hexagonal La2O3 [P-3m1], N-on-O substitution, net spin 0 μB at charge +5 and 1 μB at charge +4 by HISS + one-dimensional multiphonon theory with HSE06 coupling (remark: an unsure charge correction; the host also self-traps holes; the repulsion is overstated; such values missed their lab check badly, and real capture can be far faster) => hole capture cross-section σp at 300 K via direct multiphonon emission, defect charge q = +4 before capture 1.1e-22 cm²
Zr(C2H4)Cp2Cl adsorbed on Al-terminated D023-ZrAl3(110) by rev-vdW-DF2 (remark: this method missed its lab check) => energy of formation from Zr(s), CH4(g), HCl(g) and H2(g) 8.66 eV
2H-MoSe2 (P63/mmc) doped on the Se site to Te/(Te + Se) = 6.25% (2.0×10²¹ cm⁻³), bulk layered crystal, periodic array of neutral dopants, at the undoped r2SCAN+rVV10 lattice, no spin-orbit coupling by LAK on r2SCAN+rVV10 geometries (remark: not checked against measurements) => number of free carriers each dopant contributes to the host bands 0.00
the aqueous cleavage of the Al-N bond of AlCl2(H2O)-NH2 (a cluster model of AlN) by OH⁻, 3 further explicit waters, etchant at 1 mol/L, hydrolysis by LC-ωPBE-D3(BJ)/SMD//B3LYP-D4 (remark: this method missed its lab check; includes the metal's uptake of water; the metal may hold too few waters) => G(reactant complex) − G(separated reactants) at 25 °C -49.3 kJ mol⁻¹, ΔG‡ (Al–N cleavage, 25 °C, vs. separated reactants) -16.8 kJ mol⁻¹, Gibbs energy ΔG of the post-reactive complex relative to the reactants at infinite separation (25 °C) -49.0 kJ mol⁻¹
the reaction RuOF4* → RuOF3* + F* on Ru(0001) precovered with 15.7 Zn per nm², 1.02 nm² cell by harmonic transition-state theory on optB88-vdW//rev-vdW-DF2 (remark: the same calculation in rev-vdW-DF2 missed its lab check on clean surfaces' barriers; the barrier may be far too high, as the path may not begin at the reactant's lowest pose; may be too fast, as any rise to the separated fragments isn't counted) => base-10 logarithm of the reactive sticking coefficient at 300 °C 0.0
hexagonal TiB2 [P6/mmm], interstitial C (C_i) diffusion by r2SCAN (remark: not checked against measurements; one hop wasn't confirmed by a DFT saddle, so a barrier may be higher; reaching this path from the most stable site may cost more) => Em (3D diffusion, without ZPE) 0.70 eV, activation barrier for 3D migration including zero-point vibrational energy 0.64 eV
Ga-Zn-O in the amorphous phase (Ga:Zn at. ratio 1:5), O atom (bonded to 1 Ga and 2 Zn; 3.19 Å from the defect) at an O vacancy (charge 0; the missing O was bonded to 1 Ga and 3 Zn; nearest metals Zn at 1.6 Å, Ga at 1.6 Å, Zn at 2.4 Å, Zn at 2.4 Å and Ga at 3.2 Å) by r2SCAN (remark: not checked against measurements; a learned potential made the glass; with the core hole its sign may differ) => initial-state contribution to the O 1s binding energy shift from the average over O atoms in the defect-free film 0.25 eV, defect-induced initial-state shift in the O 1s binding energy of the same atom 0.18 eV
GeH4 on the (101) surface of α-cristobalite SiO2 carrying 4.9 F atoms per nm², coverage 0.61 per nm², intact by r2SCAN+rVV10 => surface deformation energy 0.00 eV, molecular deformation energy on adsorption 0.00 eV, adsorbate-surface interaction energy E_int at the adsorbed geometry -0.21 eV, non-local van der Waals contribution to the adsorption energy -0.13 eV, ΔZPE_ads 0.03 eV, highest normal-mode wavenumber of the adsorbate in the harmonic approximation 2182 cm⁻¹
Pd diffusion along the Σ11 (113)[1-10] symmetric tilt grain boundary in fcc Rh by RPBE (remark: the same calculation in r2SCAN missed its lab check) => segregation energy from the energetically most favorable site in bulk rhodium (negative if exothermic) -0.16 eV
α-GaN, B-on-Ga substitution complexed with a B-on-Ga substitution, charge +1, C1 symmetry, local vibrational mode: the highest of 13 found about its light atoms by RPBE at r2SCAN's lattice (remark: further local modes may be missing) => harmonic vibrational wavenumber 961 cm⁻¹
wurtzite AlN, vanadium-on-Al substitution, charge -1, spin 3/2, about C1 symmetry, nucleus: Al with 4 N at 1.86 to 1.91 Å, 3.03 Å from the atom with the most spin by HSE06 (remark: the sign means little, as η is near 1) => aluminum-27 nuclear quadrupole coupling eQV_zz/h -1.50 MHz, asymmetry parameter of the electric-field-gradient (EFG) tensor 0.99
bare tetragonal SrTiO3(001), SrO-ended, ordered monolayer of the carboxylic acid C9H18O2 (R-COOH → RCOO* + H*, R = octyl, H* on a surface anion), 4.95 molecules per nm², 3 per cell by BEEF-vdW on rev-vdW-DF2 geometries (remark: not checked against measurements) => ΔE_rxn per molecule (vs uncoated surface + gas, negative if favourable) -2.24 eV
monoclinic InGaZnO4 [P2/m], W-on-In substitution complexed with a F interstitial defect, Ga and Zn ordered in rows, charge +1, spin 1/2, on the In site with 6 O at a mean 2.19 Å, about Cs symmetry, nucleus: O with 1 W at 2.02 Å, 1 Zn at 2.08 Å and 2 In at 2.23 to 2.24 Å, 2.02 Å from the atom with the most spin, mean of 2 alike by HSE06 (remark: sensitive to the k-mesh) => ¹⁷O A_iso -4.84 MHz, ¹⁷O anisotropic HFCC A_aniso (A∥ = A_iso + 2A_aniso) -5.36 MHz, ¹⁷O CQ 1.58 MHz, asymmetry parameter of the electric-field-gradient (EFG) tensor 0.32, spin density integrated over the atom's Voronoi cell 0.048 electrons, PAW-sphere p spin population of the atom 0.013 electrons
(110)Si/SiO2 structure, Si atom (bonded to 4 Si at 2.34 to 2.37 Å; 3.8 Å from the defect's centre; 6.5 Å into the Si from the other interface) at a Si vacancy (charge 0; 8.6 Å into the Si from the interface) in a stack by PBEsol ΔSCF on HSE06 geometries (remark: atoms' shifts narrowly missed their lab check; one small model of the interface; the frozen core made Si's shifts 12% too large in test molecules) => Si 2p core-level shift relative to the same atom in the defect-free structure -0.10 eV, Si 2p initial-state shift referenced to the same atom without the defect -0.05 eV, final-state component of the Si 2p CLS vs. the same atom in the defect-free cell -0.05 eV
BN [F-43m], Be on B's site next to C on N's site, charge -1, C3v symmetry by HSE06 at r2SCAN's lattice => mean separation of the defect's carbon atom from 3 neighbouring boron atoms 1.546 Å, mean separation of the defect's beryllium atom from 3 neighbouring nitrogen atoms 1.625 Å
dissociation of H from adsorbed BH2OC(CF3)(CHC(CF3)(O)), leaving BHOC(CF3)(CHC(CF3)(O))* with H* also adsorbed, at Ir(211) by harmonic transition-state theory on RPBE//rev-vdW-DF2 (remark: the barrier may be far too high, as the path may not begin at the reactant's lowest pose) => log10 of the reverse reaction rate per site in s⁻¹ at unit coverages and 300 °C 1.5, base-10 logarithm of the reactive sticking coefficient at 300 °C -2.8
step CHCHCHCHCCHCH* → CHCHCHCHC* + C2H2* on the (001) surface of η2-CuAl (b < c < a) with Al/Cu termination by optB88-vdW//rev-vdW-DF2 (remark: not checked against measurements) => ΔE_rxn (species adsorbed separately) 0.35 eV
R3m γ-InSe with 6.25% As_Se (As concentration 1.1×10²¹ cm⁻³), bulk layered crystal, periodic array of neutral dopants, site beside 3 In (in its layer's lower half, along z), at the undoped r2SCAN+rVV10 lattice, site symmetry 3m, no spin-orbit coupling by LAK on r2SCAN+rVV10 geometries (remark: not checked against measurements; another form is close in energy, and other methods may prefer it) => ΔEV on doping (host-core aligned) 0.245 eV, spectral weight retained by the valence band edge 92 %, As character of the VBM 9.2 %, shift of the conduction band minimum on doping, referenced to the host atomic cores 0.090 eV, spectral weight retained by the conduction band edge 95 %, proportion of the CBM wavefunction residing on As 1.5 %
interstitial hydrogen near the interfaces of a Hf0.5Zr0.5O2/SiO2 bilayer dielectric on Si(001), 3.1 Å into the amorphous Hf0.5Zr0.5O2 from interface 2, the first interface of SiO2 with Hf0.5Zr0.5O2, bonded to 1 O at charge +1, bonded to 2 Hf + 1 Zr at charge -1 by TASK (remark: one site in one model; the same calculation in HSE06 missed its lab check) => trap energy ET − EV for the +1/-1 transition, referenced to the Si valence band 0.43 eV
α-AlF3(01-12) with one added AlF3 unit, ligand transfer F* + Zn(acac)2 → acac* + ZnF(acac), which hands acac to the added Al atom (originally bonded to 5 F), 1.92 nm² cell by rev-vdW-DF2//r2SCAN+rVV10 (remark: r2SCAN+rVV10 missed its lab check on barriers; a higher saddle may lie on the way; a lower path may exist; a more strongly bound state lies off this path; the barrier may be largely the molecule's release from another site; the product has a lower form; the products lie above the transition state; the saddle covers only part of the step) => maximum energy climb along the path through desorption, from any state to a later one 2.06 eV
thermal ALD of TiSi on Si-terminated TiSi(210) (axes b < c < a) from Ti(N(CH3)2)3Cp, then SiH3N(CH3)2, doses: 10 Pa for 2 s then 100 Pa for 10 s, with 5 s purges by a mean-field microkinetic model on r2SCAN+rVV10//rev-vdW-DF2 (worse than guessing on published processes) (remark: this model missed its lab check; the model has no sink for the precursor's carbon, so any that stays limits growth; no growth of TiSi, with solid SiC favoured; that may be false, as this functional puts deposition too far uphill) => net Si GPC at 100 °C 0.00 atoms/nm², net Ti GPC at 100 °C 0.00 atoms/nm², net Si GPC at 400 °C 0.00 atoms/nm², net Ti GPC at 400 °C 0.00 atoms/nm²
C [Fd-3m], Tc on C's site, charge 0, spin 1/2, about D2d symmetry, nucleus: C with 3 C at 1.50 to 1.51 Å and 1 Tc at 1.83 Å, 1.83 Å from the atom with the most spin, mean of 4 alike by r2SCAN on HSE06 geometries => spin density integrated over the atom's Voronoi cell 0.011 electrons
Mo/o-Hf0.5Zr0.5O2/Mo stack in short circuit ((001)-oriented Pca2_1 film, (110)-oriented metal), 8 cation planes thick, ordered alloy, bcc Mo strained to fit the film, abrupt single-domain model, polarization counted from cubic fluorite, with Ru in place of the metal of the electrode's first plane at its top interface, polarized away from the top interface by r2SCAN+rVV10 (remark: the same calculation in HSE06 missed its lab check) => electron Schottky barrier height with polarization pointing away from the interface 1.87 eV, electron barrier height for polarization directed toward the interface 1.49 eV, hole barrier height for polarization directed away from the interface 2.72 eV, hole Schottky barrier height with polarization pointing toward the interface 3.10 eV
short-circuited TiN(111)/Al0.67Sc0.33N(0001)/TiN(111) capacitor with a wurtzite film and Ti-terminated electrodes, 8 cation planes thick, ordered alloy with zigzag chains of the rarer cation, rock-salt TiN strained to fit the film, abrupt single-domain model, with Hf in place of all the outermost cations at its top interface by RPBE on r2SCAN+rVV10 geometries (remark: not checked against measurements; the electrode is strained by up to 5.6%; such voltages were far off in lab checks, mostly with the wrong sign) => internal bias voltage at zero displacement field (top minus bottom electron barrier height) -0.30 V